Computed values

| Compound | System | Functional | Remark | Result |
|---|---|---|---|---|
| amorphous indium gallium oxide with an atomic In:Ga ratio of 1:5 | O atom (bonded to 3 Ga; 3.09 Å from the defect) at an O vacancy with two H 4.0 and 5.8 Å away (charge +2; as one H on metal and a hydroxyl; the missing O was bonded to 3 Ga; the metals nearest to the vacant site are Ga at 2.1 Å, Ga at 2.2 Å, Ga at 2.6 Å, Ga at 2.8 Å and Ga at 3.0 Å) | LAK on r2SCAN geometries | such values missed their lab check; a learned potential made the glass; includes a lasting rearrangement of the glass | ¹⁷O quadrupolar coupling constant C_Q 4.73 MHz |
| amorphous oxide with a metal composition of In:Ga:Zn = 2:1:2 | O atom (bonded to 1 In and 2 Ga at 1.86 to 2.12 Å), undefected host, quenched structure no. 6 | r2SCAN with semicore states | such values missed their lab check; a learned potential made the glass | ¹⁷O quadrupolar coupling constant C_Q 4.31 MHz |
| amorphous indium gallium oxide with an atomic In:Ga ratio of 2:1 | O atom (bonded to 3 In and 1 Ga; 3.38 Å from the defect) at interstitial H (charge -1; as a hydroxyl; nearest metals In at 2.1 Å, In at 2.4 Å, In at 2.4 Å, In at 2.7 Å and In at 2.8 Å) | DFT-r2SCAN | such values missed their lab check; a learned potential made the glass; the structure isn't a minimum in HSE06; it may ionize in a larger cell; metals trap two of the electrons, and in HSE06 such forms are almost never as stable as charge +1 | ¹⁷O quadrupolar coupling constant C_Q 2.64 MHz; asymmetry parameter η of the electric field gradient tensor 0.69 |
| amorphous oxide with a metal composition of In:Ga:Zn = 5:1:6 | O atom (bonded to 2 In and 1 Zn; 3.66 Å from the defect) at interstitial H (charge +1; as a hydroxyl; nearest metals Zn at 2.4 Å, Zn at 2.4 Å, In at 2.6 Å, Ga at 2.7 Å and In at 2.9 Å) | HSE06 on r2SCAN geometries | such values missed their lab check; a learned potential made the glass | ¹⁷O quadrupolar coupling constant C_Q 4.57 MHz |
| amorphous oxide with a metal composition of In:Ga:Zn = 1:3:2 | O atom (bonded to 3 Ga and 1 Zn; 3.63 Å from the defect) at interstitial H (charge +1; as a hydroxyl; nearest metals Zn at 2.3 Å, In at 2.6 Å, Ga at 2.8 Å, Zn at 2.9 Å and Ga at 2.9 Å) | HSE06 on r2SCAN geometries | such values missed their lab check; a learned potential made the glass; includes a lasting rearrangement of the glass | ¹⁷O quadrupolar coupling constant C_Q -3.86 MHz |
| amorphous oxide with a metal composition of In:Ga:Zn = 1:1:2 | O atom (bonded to 2 In and 2 Zn at 1.97 to 2.17 Å), undefected host, quenched structure no. 7 | r2SCAN with semicore states | such values missed their lab check; a learned potential made the glass; the sign means little, as η is near 1 | ¹⁷O quadrupolar coupling constant C_Q -1.55 MHz |
| amorphous In2O3 (a-In2O3) | O atom (bonded to 4 In at 2.13 to 2.46 Å), undefected host, quenched structure no. 7 | LAK on r2SCAN geometries | such values missed their lab check; a learned potential made the glass; the sign means little, as η is near 1 | ¹⁷O quadrupolar coupling constant C_Q -1.98 MHz |
| low-density amorphous InGaZnO4 (5.24 g/cm³) | O atom (bonded to 2 Ga and 1 Zn; 3.59 Å from the defect) at an O vacancy with one H 2.5 Å away (charge -1; as H on metal; the missing O was bonded to 1 In and 2 Zn; the metals nearest to the vacant site are Zn at 1.2 Å, In at 1.9 Å, Zn at 2.8 Å, Ga at 3.1 Å and Ga at 3.4 Å) | LAK on r2SCAN geometries | such values missed their lab check; a learned potential made the glass; metals trap two of the electrons, and in HSE06 such forms are almost never as stable as charge +1 | ¹⁷O quadrupolar coupling constant C_Q 4.89 MHz |
| amorphous indium zinc oxide with an atomic In:Zn ratio of 1:1 | O atom (bonded to 2 In and 1 Zn; 3.59 Å from the defect) at an O vacancy holding one H (charge +1; as H on metal; the missing O was bonded to 1 In and 2 Zn; nearest metals Zn at 1.8 Å, In at 2.1 Å, Zn at 2.4 Å, Zn at 3.4 Å and Zn at 3.5 Å) | LAK on r2SCAN geometries | such values missed their lab check; a learned potential made the glass; the structure isn't a minimum in HSE06 | ¹⁷O quadrupolar coupling constant C_Q 3.29 MHz |
| amorphous indium zinc oxide with an atomic In:Zn ratio of 1:5 | O atom (bonded to 3 In and 1 Zn; 3.88 Å from the defect) at interstitial H (charge -1; as a hydroxyl; nearest metals Zn at 2.5 Å, Zn at 2.5 Å, Zn at 2.6 Å, Zn at 2.7 Å and In at 2.9 Å) | LAK on r2SCAN geometries | such values missed their lab check; a learned potential made the glass; it may ionize in a larger cell; metals trap two of the electrons, and in HSE06 such forms are almost never as stable as charge +1; includes a lasting rearrangement of the glass; the sign means little, as η is near 1 | ¹⁷O quadrupolar coupling constant C_Q 2.34 MHz |
| amorphous In-Ga-Zn oxide (In:Ga:Zn = 2:1:3) | O atom (bonded to 2 In and 2 Zn; 3.83 Å from the defect) at interstitial H (charge -1; as a hydroxyl; nearest metals Zn at 2.4 Å, Ga at 2.4 Å, Zn at 2.4 Å, Zn at 2.7 Å and Ga at 3.1 Å) | LAK on r2SCAN geometries | such values missed their lab check; a learned potential made the glass; it may ionize in a larger cell; metals trap two of the electrons, and in HSE06 such forms are almost never as stable as charge +1; the sign means little, as η is near 1 | ¹⁷O quadrupolar coupling constant C_Q 2.46 MHz |
| amorphous In-Ga oxide (In:Ga = 1:2) | O atom (bonded to 3 In and 1 Ga; 2.97 Å from the defect) at an O vacancy holding one H (charge -1; as H on metal; the missing O was bonded to 2 Ga; nearest metals Ga at 1.4 Å, Ga at 1.7 Å, Ga at 2.6 Å, In at 2.9 Å and In at 3.5 Å) | HSE06 on r2SCAN geometries | such values missed their lab check; a learned potential made the glass; metals trap two of the electrons, and in HSE06 such forms are almost never as stable as charge +1 | ¹⁷O quadrupolar coupling constant C_Q 1.54 MHz |
| amorphous gallium zinc oxide with an atomic Ga:Zn ratio of 1:2 | O atom (bonded to 1 Ga and 3 Zn; 3.78 Å from the defect) at an O vacancy holding two H (charge +2; as one H on metal and a hydroxyl; the missing O was bonded to 2 Ga and 1 Zn; nearest metals Ga at 1.9 Å, Ga at 1.9 Å, Ga at 2.9 Å, Zn at 3.0 Å and Zn at 3.3 Å) | LAK on r2SCAN geometries | such values missed their lab check; a learned potential made the glass | ¹⁷O quadrupolar coupling constant C_Q 2.77 MHz |
| amorphous gallium zinc oxide with an atomic Ga:Zn ratio of 2:1 | O atom (bonded to 2 Ga and 1 Zn at 1.82 to 2.09 Å), undefected host, quenched structure no. 3 | LAK on r2SCAN geometries | such values missed their lab check; a learned potential made the glass | ¹⁷O quadrupolar coupling constant C_Q 4.75 MHz |
| amorphous oxide with a metal composition of In:Ga:Zn = 4:2:3 | O atom (bonded to 2 In and 2 Zn; 3.66 Å from the defect) at an O vacancy (charge 0; the missing O was bonded to 2 In and 2 Zn; nearest metals Zn at 1.8 Å, In at 1.9 Å, Zn at 2.1 Å, In at 2.4 Å and Ga at 3.4 Å) | DFT-r2SCAN | such values missed their lab check; a learned potential made the glass | ¹⁷O quadrupolar coupling constant C_Q 1.61 MHz; asymmetry parameter η of the electric field gradient tensor 0.30 |
| amorphous oxide with a metal composition of In:Ga:Zn = 2:3:1 | O atom (bonded to 2 In and 1 Ga at 1.88 to 2.04 Å), undefected host, quenched structure no. 5 | r2SCAN with semicore states | such values missed their lab check; a learned potential made the glass | ¹⁷O quadrupolar coupling constant C_Q 5.29 MHz |
| amorphous In-Ga oxide (In:Ga = 1:1) | O atom (bonded to 2 In and 1 Ga; 3.33 Å from the defect) at an O vacancy (charge 0; the missing O was bonded to 1 In and 2 Ga; nearest metals Ga at 1.4 Å, In at 1.9 Å, Ga at 2.2 Å, In at 3.6 Å and Ga at 3.7 Å) | LAK on r2SCAN geometries | such values missed their lab check; a learned potential made the glass | ¹⁷O quadrupolar coupling constant C_Q 3.52 MHz |
| amorphous indium zinc oxide with an atomic In:Zn ratio of 1:2 | O atom (bonded to 3 In and 1 Zn; 3.55 Å from the defect) at interstitial H (charge +1; as a hydroxyl; nearest metals Zn at 2.3 Å, In at 2.7 Å, Zn at 2.8 Å, In at 2.9 Å and Zn at 3.0 Å) | LAK on r2SCAN geometries | such values missed their lab check; a learned potential made the glass; includes a lasting rearrangement of the glass | ¹⁷O quadrupolar coupling constant C_Q 2.57 MHz |
| amorphous oxide with a metal composition of In:Ga:Zn = 1:4:1 | O atom (bonded to 3 Ga; 3.45 Å from the defect) at interstitial H (charge -1; as H on metal; nearest metals Ga at 1.7 Å, Zn at 1.9 Å, Zn at 2.6 Å, Ga at 3.1 Å and Ga at 3.3 Å) | DFT-r2SCAN | such values missed their lab check; a learned potential made the glass; usually not the lowest form at this charge | ¹⁷O quadrupolar coupling constant C_Q 5.13 MHz; asymmetry parameter η of the electric field gradient tensor 0.50 |
| amorphous Ga-Zn oxide (Ga:Zn = 1:5) | O atom (bonded to 1 Ga and 2 Zn; 2.21 Å from the defect) at an O vacancy holding two H (charge +2; as one H on metal and a hydroxyl; the missing O was bonded to 2 Ga and 1 Zn; nearest metals Ga at 1.7 Å, Zn at 2.0 Å, Ga at 2.9 Å, Zn at 3.0 Å and Ga at 3.3 Å) | HSE06 on r2SCAN geometries | such values missed their lab check; a learned potential made the glass; the sign means little, as η is near 1 | ¹⁷O quadrupolar coupling constant C_Q -4.48 MHz |
| amorphous oxide with a metal composition of In:Ga:Zn = 3:1:1 | O atom (bonded to 2 In and 1 Ga; 3.19 Å from the defect) at an O vacancy holding one H (charge +1; as H on metal; the missing O was bonded to 3 In and 1 Zn; nearest metals In at 2.1 Å, In at 2.2 Å, Zn at 2.6 Å, In at 2.7 Å and Zn at 2.9 Å) | LAK on r2SCAN geometries | such values missed their lab check; a learned potential made the glass | ¹⁷O quadrupolar coupling constant C_Q 5.07 MHz |
| amorphous oxide with a metal composition of In:Ga:Zn = 2:1:1 | O atom (bonded to 2 In and 1 Ga at 1.89 to 2.12 Å), undefected host, quenched structure no. 8 | r2SCAN with semicore states | such values missed their lab check; a learned potential made the glass | ¹⁷O quadrupolar coupling constant C_Q 4.87 MHz |
| amorphous oxide with a metal composition of In:Ga:Zn = 5:1:3 | O atom (bonded to 2 In and 1 Zn; 3.09 Å from the defect) at an O vacancy holding one H (charge -1; as H on metal; the missing O was bonded to 1 In, 1 Ga and 1 Zn; nearest metals Zn at 1.5 Å, In at 2.1 Å, Ga at 2.5 Å, Zn at 3.3 Å and Zn at 3.4 Å) | LAK on r2SCAN geometries | such values missed their lab check; a learned potential made the glass; it may ionize in a larger cell; metals trap two of the electrons, and in HSE06 such forms are almost never as stable as charge +1 | ¹⁷O quadrupolar coupling constant C_Q 3.85 MHz |
| amorphous oxide with a metal composition of In:Ga:Zn = 10:1:1 | O atom (bonded to 4 In; 2.99 Å from the defect) at an O vacancy (charge +2; the missing O was bonded to 3 In and 1 Ga; nearest metals Ga at 2.0 Å, In at 2.3 Å, In at 2.4 Å, In at 2.9 Å and In at 3.5 Å) | HSE06 on r2SCAN geometries | such values missed their lab check; a learned potential made the glass; includes a lasting rearrangement of the glass; the sign means little, as η is near 1 | ¹⁷O quadrupolar coupling constant C_Q -2.32 MHz |